Simulation summary

Mn2FeCo (P4mm, #99) (biaxial ε∥ = +0.75%, (110) plane) was studied in PBEsol, where its density of states within about 0.2 eV of the Fermi level equals 0.979 states/eV per atom, its mean Fermi velocity equals 1.877 10⁵ m/s, its spin polarisation near the Fermi level equals 54.90 % and its largest spin moment on one atom equals 2.584 μB.

Within PBE, K4ZnAsP (R3m) (+1.5% uniaxial strain along [11-20]) (remark: doubtful) is found to have a hole mass (harmonic mean over directions) of 2.221 m_e.

CuAl5 (R-3c) was studied in MACE-MPA-0 (machine-learned potential), where its elastic constant C44 equals 13.53 GPa.

Within PET-OMAD-S (machine-learned potential), Ge4TeSe3 (R3m) (at 4 GPa) is found to have a lowest optical phonon at the zone centre (negative if imaginary) of 50.96 cm⁻¹.